First-principles data

Within rev-vdW-DF2, the band of the symmetric C-H stretch of CH3 bonded to Si (3 modes per cell) at the reacting site before the step O-SiMe3* + Al2Me6 → O-Al2Me5* + SiMe4 (earlier: SiMe3(NMe2) binds at O-H and loses NMe2 as HNMe2) on (101)-oriented alpha-cristobalite SiO₂ with 4.9 Q3 Si-OH surface sites per nm² (1.6 nm² per periodic cell) (remark: not checked against measurements) is found to have an infrared intensity I⊥ (per cell, field perpendicular to the surface plane) of 2.5 km/mol.